Simulation summary

## Mg$_2$Zn$_2$CdS$_2$Te$_3$ in #8
DFT-r2SCAN results
conduction-band effective mass: 0.18 m0